Compound	Symmetry	Case	Theory	Remark	Result
otherwise H-covered Si(110)	-	band of the Ge-H stretch of GeH bonded to Ge and two Si (one mode per cell) at the reacting site after the step Si2H6(g) → Si2H5* + H* (at two bonded surface atoms (bare Ge and bare Ge)), 1.3 nm² cell	r2SCAN+rVV10	not checked against measurements; the product may have lower forms	infrared intensity I_⊥ (per cell, field perpendicular to the surface plane) 9.8 km/mol
amorphous InGaZnO4	-	Zn atom (bonded to 4 O; 3.21 Å from the defect) at an O vacancy with one H 3.5 Å away (charge -1; as H on metal; the missing O was bonded to 3 In and 1 Zn; the metals nearest to the vacant site are Zn at 1.5 Å, Zn at 1.7 Å, Zn at 1.8 Å, Zn at 2.4 Å and Zn at 3.2 Å)	r2SCAN	such values missed their lab check; a learned potential made the glass; metals trap two of the electrons, and in HSE06 such forms are almost never as stable as charge +1; includes a lasting rearrangement of the glass	⁶⁷Zn quadrupolar coupling constant C_Q 21.0 MHz; quadrupolar asymmetry parameter η_Q 0.37
monoclinic HfO2(001) after amination, bearing bridging NH2 at 3.8 nm⁻² and bridging OH at 3.8 nm⁻²	-	band of the twist of NH2 bonded to two Hf (mixed with the wag of NH2 bonded to two Hf; 2 modes per cell) at the reacting site before the step N-H* + MoO2Cl2 → N-MoO2Cl* + HCl, lateral cell size 1.1 nm²	r2SCAN+rVV10	such values missed their lab check in r2SCAN+rVV10	position of the band's lowest-lying mode in the harmonic approximation 682 1/cm; harmonic wave number of the uppermost mode in the band 692 1/cm
the reactant complex of the gas-phase silylation Cu(iPr-amd) + SiHCl3 → Cu(SiCl3) + HiPr-amd	-	singlet; HiPr-amd: N,N'-diisopropylacetamidine, iPr-amd: N,N'-diisopropylacetamidinate	PBE0-D3(BJ)//ωB97X-D3(BJ)	not checked against measurements	enthalpy relative to the separated reactants at 298 K -97.5 kJ mol⁻¹
Ga-Zn-O in the amorphous phase (Ga:Zn at. ratio 1:1)	-	O atom (bonded to 2 Ga and 1 Zn; 3.77 Å from the defect) at an O vacancy holding two H (charge +2; as one H on metal and a hydroxyl; the missing O was bonded to 2 Ga and 1 Zn; nearest metals Ga at 1.5 Å, Zn at 2.4 Å, Ga at 2.5 Å, Zn at 3.1 Å and Zn at 3.3 Å)	r2SCAN	such values missed their lab check; a learned potential made the glass	¹⁷O quadrupole coupling constant (C_Q) 4.83 MHz; quadrupolar asymmetry parameter η_Q 0.58
monoclinic ZrO2	#14	La_Zr-Nb_Zr complex, charge -1, spin 1/2, about C1 symmetry, nucleus: Zr with 7 O at 2.06 to 2.27 Å, 3.4 Å from the atom with the most spin	HSE06	hardly checked against measurements for such a metal; the isotropic part lacks core polarization	Zr-91 spin-dipolar hyperfine constant A_dip (A∥ = A_iso + 2A_dip) -0.51 MHz
SiHI2 adsorbed on Si-terminated PtSi(011) (axes b < a < c) precovered with 6.3 Cl per nm²	-	1.58 nm² cell	rev-vdW-DF2	-	shortest adsorbate-to-substrate Si–Pt bond distance 2.42 Å; d_max(I-Si) within the adsorbate 2.49 Å; silicon–hydrogen bond length in the adsorbate 1.48 Å
the second transition state in the aqueous oxidation of the Ga-As bond of Ga(OH)2(H2O)-AsH2 (a cluster model of GaAs) by H2O2	-	6 further explicit waters, etchant at 1 mol/L, multistep oxidation; at this point: As-O forms, Ga-As breaks, O-O breaks and H transfer	B3LYP-D4/C-PCM	-	d(Ga–As) for the bond to the leaving group 2.587 Å; imaginary frequency magnitude 500 1/cm